Computed values

Formula  Space group  Functional  Remark  Energy of mixing ΔE_mix (reference states: SnAu2InBi and SnAg2InBi, both in space group P3m1) [meV per atom]
AgAu3Bi2In2Sn2  No. 156  DFT-PBEsol  doubtful: the cell and its end members may not have kept one structure  12.93